DFT results

Hf2ZrTiO8 in P-4m2, at 6 GPa
functional: DFT-PBE
volumetric change: -3.309 %

NiInSn in Cm
functional: PET-OMat-S (machine-learned potential)
remark: without LO-TO splitting
top zone-centre optical mode: 181 1/cm

ordered ScIn<sub>0.5</sub>Al<sub>0.5</sub>O<sub>3</sub> in R3, R3 order with 77% unlike pairs
functional: r²SCAN0
remark: doubtful: it includes the strain energy of another functional's geometry
total energy minus that of the R3 configuration in which 54% of pairs are unlike: 5.163 meV atom⁻¹

MnNiGaSn in F-43m
functional: MS2
mean density of states in a window of roughly ±0.2 eV centred on E<sub>F</sub>: 0.369 states/eV per atom
Fermi-surface average of v<sub>F</sub>: 5.445 10⁵ m/s
DOS spin polarization near E<sub>F</sub>: 42.97 %
largest local spin magnetic moment μ<sub>spin</sub>: 3.815 μB

HfPtSe<sub>4</sub> in P2/m, at 4 GPa
functional: PBE+D3(BJ)
unit cell dimension a: 5.628 Å
b: 3.701 Å
cell length c: 5.945 Å
ρ: 9.258 g/cm³
⟨d<sub>NN</sub>⟩: 2.562 Å
min. Pt–1NN distance: 2.528 Å

IrCu in P-6m2, +2.25% biaxial strain in the (0001) plane
functional: DFT-PBE
calculated bandgap: 0.0 eV

AuNi<sub>3</sub> in R-3m
functional: EAM (force field)
modulus of rigidity (Hill average): 40.52 GPa
Hill-averaged Young's modulus: 110.2 GPa
elastic modulus C<sub>11</sub>: 194.0 GPa
elastic modulus C<sub>12</sub>: 103.2 GPa
elastic modulus C<sub>13</sub>: 92.04 GPa
elastic modulus C<sub>33</sub>: 220.8 GPa

CoNi<sub>2</sub>Si<sub>6</sub> in I4/mmm, +6.75% shear strain between [001] and [100]
functional: RPBE
calculated bandgap: 0.0 eV

Al2S3 in Cc
functional: DFT-PBEsol
mean distance between the aluminum site and the 4 closest atoms: 2.270 Å

W<sub>3</sub>PtSi<sub>5</sub> in Imm2
functional: DFT-PBEsol
remark: doubtful: it includes the strain energy of another functional's geometry
heat of formation: -0.2 eV/atom

ordered Ta<sub>0.5</sub>Nb<sub>0.5</sub>Mo in Pmmm, +1.5% shear strain between [010] and [001]
functional: LAK
mean density of states in a window of roughly ±0.2 eV centred on E<sub>F</sub>: 0.732 states/eV per atom
Fermi-surface average of v<sub>F</sub>: 6.216 10⁵ m/s
ΔE vs. the undeformed cell: 1.250 meV atom⁻¹
shearing stress (τ): 1.486 GPa

AlBAs<sub>2</sub> in P-62m
functional: r²SCAN+rVV10
mean density of states in a window of roughly ±0.4 eV centred on E<sub>F</sub>: 0.101 states/eV per atom

ordered InP<sub>0.5</sub>As<sub>0.5</sub> in P3m1
functional: DFT (LDA)
average volume per atom: 26 Å³/atom

ordered AgIn<sub>0.5</sub>Ga<sub>0.5</sub>S<sub>2</sub> in I-4, +3.6% shear strain between [001] and [100]
functional: HSE06@PBE
calculated smallest direct gap: 1.646 eV

cubic double perovskite Sr2CdWO6 in Fm-3m
functional: DFT-PBEsol
electron effective mass: 2.06 mₑ

monoclinic BaBiO3 in C2/m, +1% biaxial strain in the (001) plane
functional: DFT-r2SCAN
ΔE vs. the undeformed cell: 1.673 meV atom⁻¹
average in-plane normal stress (+ tensile, − compressive): 1.799 GPa